Calculations on strontium copper oxychloride (I4/mmm) (+2% [110] uniaxial strain) with SCAN+rVV10 yield a density of states N(E) averaged over approximately E_F ± 0.2 eV of 0.125 states/eV per atom.

Calculations on CoPtAl₆ intermetallic (P6̄m2) with r2SCAN meta-GGA yield a volume of 14.7 A^3/atom.

Calculations on the molybdenum manganese gallium carbide MoMnGaC (P3̄m1) with PET-OMat-S (machine-learned potential) yield a Hill shear modulus of 86.80 GPa, an E_VRH of 224.5 GPa, an elastic modulus C11 of 279.0 GPa, an elastic modulus C12 of 100.6 GPa, an elastic modulus C13 of 150.8 GPa and an elastic modulus C33 of 273.7 GPa.

Calculations on CuV2O6 (P-1) (-1% uniaxial strain along [001]) with DFT (PBEsol) (remark: doubtful) yield a CBM effective mass of 3.08 m0.

Calculations on Sc4SSeTe4 (R3m) with rev-vdW-DF2 yield a calculated bandgap energy of 0.00 eV.

Calculations on Sc₃Co₂Ag₃ intermetallic (P6̄2m) with optB86b-vdW yield a volume of 16.9 A^3/atom.

With MS-B86bl, we obtain for Cd3PtGa3Ge2 (P-62m) (at 3 GPa) a calculated bandgap energy of 0.00 eV.

With MACE-MPA-0+D3(BJ) (machine-learned potential), we obtain for TiHf₂S₄Se₂ (Cm) a volume of 21.4 A^3/atom.